We ran DFT-PBEsol on Ga₂Co₃Ni₃ in Pmmm (+2.4% equibiaxial strain in (001)) and found that its maximum first-shell bond length around gallium is 2.562 Å and its (001) out-of-plane strain is -3.197 %.

When Ga₃B₃As₄Bi₂ in P3m1 (uniaxial strain ε = +1.5% along [112̄0]) is calculated with DFT-r2SCAN (remark: doubtful: the result may have an error that comes from the set-up or the analysis), the maximum first-shell bond length around gallium is 2.455 Å.

When GaZnNO in Pca2₁ (uniaxial strain ε = +1.5% along [100]) is calculated with DFT-r2SCAN, the maximum first-shell bond length around gallium is 1.938 Å and the average transverse strain is -0.445 %.

When Ga4AlSb5 in Cm (-1.6% biaxial strain in the (11-20) plane) is calculated with DFT-r2SCAN, the maximum first-shell bond length around gallium is 2.651 Å and the (112̄0) out-of-plane strain is 0.944 %.